compound, theory, remark, "total-energy difference, adatom at the base of the step minus adatom on the terrace [eV]"
a single Hf adatom at an A step (with a square microfacet) of Pd(111), r2SCAN+rVV10, "the adatom is metastable, as it's lower once it enters or rearranges the surface; the slab's magnetism may be an artefact", -1.484
stepped Ag(100) surface with a single Mg adatom at a close-packed step, RPBE, -, -0.289
single Co adatom at an A step (with a square microfacet) of Ru(0001), GGA-PBEsol, -, -0.987
single Al adatom at an A step (with a square microfacet) of Au(111), r2SCAN+rVV10, "the adatom is metastable, as it's lower once it enters or rearranges the surface", -0.970
"In/Cu(111) (single adatom, B step, triangular microfacet)", r2SCAN+rVV10, -, -0.605
stepped Rh(100) surface with a single Mg adatom at a close-packed step, r2SCAN+rVV10, the program warned about an electronic state; the slab's magnetism may be an artefact, -0.417
stepped Nb(110) surface with a single Fe adatom at a close-packed step, GGA-PBEsol, "the adatom is metastable, as it's lower once it enters or rearranges the surface", -0.797
single Rh adatom at an A step (with a square microfacet) of Ni(111), r2SCAN+rVV10, -, -1.395
stepped Pt(100) surface with a single Mg adatom at a close-packed step, GGA-PBEsol, -, -0.326
single Au adatom at an A step (with a square microfacet) of Re(0001), RPBE, -, -0.488
a single Au adatom at a B step (with a triangular microfacet) of Mg(0001), r2SCAN+rVV10, "the adatom is metastable, as it's lower once it enters or rearranges the surface", -0.835
single Zn adatom at an A step (with a square microfacet) of Al(111), RPBE, -, -0.507
a single Mg adatom at a B step (with a triangular microfacet) of Ti(0001), RPBE, -, -0.245